Calculated properties

Calculations on SbAlPAs (R3m) with r²SCAN yield a volume per atom of 27.0 Å^3/atom.
With WC, we obtain for Au7Rh (Fm-3m) (lattice fixed to that of Ir7Rh) a calculated energy gap of 0.00 eV.
Calculations on In2Al2P3Sb (Pmm2) with GFN1-xTB (tight binding) yield a volume per atom of 24.7 Å^3/atom.
With vdW-DF-cx, we obtain for ordered Mg0.5Zn0.5S (I-42d) (remark: doubtful: it includes the strain energy of another functional's geometry) an enthalpy of formation of -1.19 eV/atom.
Calculations on Ba2NF (R-3m) with LDA yield a volume per atom of 21.6 Å^3/atom.
Calculations on Cd3ZnS3Te (P3m1) (under biaxial strain of +3% in the (0001) plane) with r²SCAN yield a volume per atom of 27.0 Å^3/atom.
With HSE, we obtain for La2RhSe (P4/mmm) an enthalpy of formation of -1.45 eV/atom.
With HSE, we obtain for PtPd2NiGe2 (P-4m2) a mean density of states in a window of roughly ±0.2 eV centred on EF of 0.144 states/eV per atom.
With r²SCAN, we obtain for kotulskite (palladium monotelluride) a mean density of states in a window of roughly ±0.2 eV centred on EF of 0.517 states/eV per atom and a ⟨vF⟩ of 5.781 10⁵ m/s.
Calculations on Be2CdHgTe4 (I-4) with r²SCAN yield a lowest q = 0 optical phonon frequency ν_opt (minus sign if imaginary) of 40.38 1/cm, a κl,avg (300 K) of 2.940 W/(m K), an in-plane (⊥ c) lattice thermal conductivity at 300 K of 3.117 W/(m K), a κL along the c axis at 300 K of 2.586 W/(m K) and an isotopically pure lattice thermal conductivity κ_pure at 300 K, averaged over x, y and z of 2.978 W/(m K).
Calculations on Pt3Si2 (R-3m) (lattice fixed to that of Co3Si2) with optPBE-vdW yield a calculated energy gap of 0.00 eV.
Calculations on ZnAl2ZrN4 (Pm) with HSE yield a density of 4.614 g cm⁻³, a mean nearest-neighbor separation of 1.921 Å, a lattice parameter a of 5.292 Å, a length of lattice vector b of 3.284 Å, a c-axis lattice parameter of 5.521 Å and a ∠(a, c) of the conventional cell of 90.46 °.
With r²SCAN+rVV10, we obtain for Ca2BiInS5 (Cmc21) an orientationally averaged effective hole mass (harmonic average) of 0.616 m_e.
Calculations on MgHgO2 (R-3m) (-1.2% uniaxial strain along [0001]) with vdW-DF-C09 yield a volume per atom of 13.4 Å^3/atom.
Calculations on Cs4OBrI (I4mm) with HSE (remark: doubtful: it includes the strain energy of another functional's geometry) yield an enthalpy of formation of -1.46 eV/atom.
Calculations on NiAuSn (I4/mmm) (+1.5% [100] uniaxial strain) with GGA-PBEsol yield a volume per atom of 17.0 Å^3/atom.